First-principles data

Crystal, Case, Theory, Closest bonding distance of adsorbate N to surface Pd [Å]
NO adsorbed on bare Pd(111), "coverage 0.95 per nm², intact", vdW-DF2, 2.08